product complex of the gas-phase protolysis TaCp(CO)4 + HI → TaI(CO)4 + CpH, total electron spin 0 by ωB97X-D3(BJ) -> Ta-C distance (bond that the reaction breaks) 2.29 Å, Ta-C Mayer bond order (bond that the reaction breaks) 2.25, H-I distance (bond that the reaction breaks) 4.85 Å, H-I Mayer bond order (bond that the reaction breaks) 0.00, Ta-I distance (bond that the reaction forms) 2.80 Å, Ta-I Mayer bond order (bond that the reaction forms) 0.87
transition state for the gas-phase protolysis reaction TaH(CH3)2Cl2 + H2 → TaH2(CH3)Cl2 + CH4, singlet pathway by ωB97X-D3(BJ) -> Ta-C distance (breaking bond) 2.37 Å, Ta-C Mayer bond order (breaking bond) 0.70, H-H distance (breaking bond) 0.96 Å, H-H Mayer bond order (breaking bond) 0.41, Ta-H distance (forming bond) 1.88 Å, Ta-H Mayer bond order (forming bond) 0.50